## Mn3GeN (I4/mcm)
r²SCAN results
magnetic moment per atom: 0.65 μB/atom
experimental value: saturation moment per atom = 0.158 μB (T4 tetragonal, approximate, extrapolated to 0 K and infinite field)

## NiP4 (P21/c)
r²SCAN results
magnetic moment per atom: 0.00 μB/atom

## ZnTiNb2O8 (P2)
r2SCAN+rVV10 results
magnetic moment per atom: 0.00 μB/atom

## CaPt4Si2 (P42/mnm)
r²SCAN results
magnetic moment per atom: 0.00 μB/atom

## HfNb3 (Fm-3m)
r²SCAN results
magnetic moment per atom: 0.00 μB/atom

## Ni2InSbO6 (R3)
r²SCAN results
magnetic moment per atom: 0.00 μB/atom

## Re3Fe (Pm-3m)
r²SCAN results
magnetic moment per atom: 0.42 μB/atom

## Gd4Ga2O9 (P21/c)
r²SCAN results
remark: the magnetic order is undecided
magnetic moment per atom: 0.00 μB/atom

## La3YO6 (Cm)
r²SCAN results
magnetic moment per atom: 0.00 μB/atom

## Y2Fe5Ni3B2 (P6mm)
r²SCAN results
magnetic moment per atom: 0.00 μB/atom

## Na2Ni7O14 (P-1)
r2SCAN+U results
magnetic moment per atom: 0.00 μB/atom

## BaCd2(PO4)2 (R-3)
r²SCAN results
magnetic moment per atom: 0.00 μB/atom

## Cd4ZnSe5 (R3m)
HSE06+D3 results
magnetic moment per atom: 0.00 μB/atom

## Co6Al5Si (Cmmm)
r²SCAN results
magnetic moment per atom: 0.00 μB/atom

## ZrCoGe2 (P4/nmm)
r²SCAN results
magnetic moment per atom: 0.00 μB/atom

## RbMg4As3 (P4/mmm)
r²SCAN results
magnetic moment per atom: 0.00 μB/atom

## MgAu2In2 (P-3m1)
r²SCAN results
magnetic moment per atom: 0.00 μB/atom

## Mn2Al13 (P-1)
r²SCAN results
magnetic moment per atom: 0.00 μB/atom

## AgCu2PSe4 (I-42m)
r²SCAN results
magnetic moment per atom: 0.00 μB/atom

## antiperovskite Sr3SbN (Pm-3m)
r2SCAN+rVV10 results
magnetic moment per atom: 0.00 μB/atom

## CaW2O7 (Cmc21)
r²SCAN results
magnetic moment per atom: 0.00 μB/atom

## BiGaO3 (Pcca)
r2SCAN+rVV10 results
magnetic moment per atom: 0.00 μB/atom

## MgHg2Cd2Te5 (I-4m2)
r2SCAN+rVV10 results
magnetic moment per atom: 0.00 μB/atom

## Ti5VIr6 (Immm)
r²SCAN results
magnetic moment per atom: 0.00 μB/atom

## Y2CuO4 (Cmce)
r2SCAN+U results
magnetic moment per atom: 0.00 μB/atom

## NaMn3Te6 (P-3m1)
r2SCAN+rVV10 results
magnetic moment per atom: 1.03 μB/atom

## 2H-copper aluminum oxide (P63/mmc)
r2SCAN+U results
magnetic moment per atom: 0.00 μB/atom

## Ca2NbO4 (Pbam)
r²SCAN results
magnetic moment per atom: 0.00 μB/atom

## Na5GaGe2 (P21/m)
r²SCAN results
magnetic moment per atom: 0.00 μB/atom

## MnTi2S6 (P-3m1)
HSE results
remark: the magnetic order is undecided
magnetic moment per atom: 0.00 μB/atom

## Mn4Fe2Ga3 (I4/mmm)
r²SCAN results
magnetic moment per atom: 0.51 μB/atom

## HoVB4 (Pbam)
r²SCAN results
remark: 4f moments left out
magnetic moment per atom: 0.00 μB/atom